Calculated properties

Q: What does DFT (r2SCAN) give for tetragonal NbSe2 (P42/mnm) (at 2.5 GPa)?
A: The electronic density of states near the Fermi level (within about 0.2 eV) is 0.564 states/eV per atom.

Q: What does DFT (PBEsol) give for hexagonal Nb4Au3 (P6/mmm) (on the lattice of Nb4Cu3) (remark: doubtful)?
A: The electronic density of states near the Fermi level (within about 0.2 eV) is 0.705 states/eV per atom.

Q: What does hybrid DFT (HSE06) give for hexagonal Zr3V3SiAs2 (P-62m)?
A: The electronic density of states near the Fermi level (within about 0.2 eV) is 0.220 states/eV per atom, the spin polarization around the Fermi energy is -86.41 % and the maximum local spin moment is 1.884 Bohr magnetons.

Q: What does OFR2 give for tetragonal CoCuAl2 (P4/mmm)?
A: The electronic density of states near the Fermi level (within about 0.2 eV) is 0.395 states/eV per atom, the mean carrier speed at the Fermi energy is 5.505 10⁵ m/s, the spin polarization around the Fermi energy is -22.93 % and the maximum local spin moment is 0.627 Bohr magnetons.

Task: estimate the HISS+SOC result for orthorhombic Pb4GeSn3 (Amm2).
Answer: electronic density of states near the Fermi level (within about 0.2 eV) 0.080 states/eV per atom

Q: What does hybrid DFT (HSE06) give for YNi4Si (Cmmm)?
A: The electronic density of states near the Fermi level (within about 0.2 eV) is 0.409 states/eV per atom.

Task: estimate the DFT (r2SCAN) result for rutile RuO2 (+1.12% shear strain between [100] and [001]).
Answer: electronic density of states near the Fermi level (within about 0.2 eV) 0.507 states/eV per atom, isotropically averaged Drude plasma energy 3.421 eV, (ρλ)_avg over directions 13.99 10⁻¹⁶ Ω m², strain energy per atom 0.498 meV atom⁻¹ and shear stress τ 1.371 GPa
In experiments on unstrained RuO2 (P42/mnm), the plasma energy is 5.22 eV (Drude term of Drude-Lorentz fit, bulk).

Task: estimate the DFT (r2SCAN) result for tetragonal Zr5Co (P4/mmm).
Answer: electronic density of states near the Fermi level (within about 0.2 eV) 1.065 states/eV per atom

Task: estimate the SCAN+rVV10 result for tetragonal MgAu2Al (P4/mmm).
Answer: electronic density of states near the Fermi level (within about 0.2 eV) 0.243 states/eV per atom and mean carrier speed at the Fermi energy 11.73 10⁵ m/s

Q: What does DFT (r2SCAN) give for orthorhombic Pt4AgTiCu4 (Pmmm) (-4.5% biaxial strain in the (100) plane)?
A: The electronic density of states near the Fermi level (within about 0.2 eV) is 0.367 states/eV per atom, the strain energy per atom is 37.87 meV atom⁻¹ and the average in-plane normal stress (+ tensile, − compressive) is -9.390 GPa.

Q: What does mBEEF give for rhombohedral Zr2CAs (R3m)?
A: The electronic density of states near the Fermi level (within about 0.2 eV) is 0.585 states/eV per atom and the mean carrier speed at the Fermi energy is 3.651 10⁵ m/s.

Q: What does DFT (LDA) give for trigonal NiPtSb2 (P-3m1)?
A: The electronic density of states near the Fermi level (within about 0.2 eV) is 0.535 states/eV per atom and the mean carrier speed at the Fermi energy is 6.547 10⁵ m/s.

Task: estimate the LDA (VWN) result for trigonal NbPtS3Se (P3m1).
Answer: electronic density of states near the Fermi level (within about 0.2 eV) 0.729 states/eV per atom

Task: estimate the SG4 result for tetragonal TiVGe (P4/nmm) (+2.4% shear strain between [001] and [110]).
Answer: electronic density of states near the Fermi level (within about 0.2 eV) 0.544 states/eV per atom, strain energy per atom 2.450 meV atom⁻¹ and shear stress τ 2.216 GPa

Q: What does DFT (r2SCAN) give for tetragonal Ag2Cu (P4/mmm)?
A: The electronic density of states near the Fermi level (within about 0.2 eV) is 0.280 states/eV per atom, the isotropically averaged Drude plasma energy is 8.749 eV, the ħω_p,ab is 8.761 eV, the intraband plasma frequency ωp (E ∥ c) is 8.725 eV, the (ρλ)_avg over directions is 8.480 10⁻¹⁶ Ω m² and the in-plane ρλ product is 8.299 10⁻¹⁶ Ω m².

Task: estimate the optB86b-vdW result for orthorhombic VWIr2 (Cmmm).
Answer: electronic density of states near the Fermi level (within about 0.2 eV) 0.805 states/eV per atom and mean carrier speed at the Fermi energy 4.767 10⁵ m/s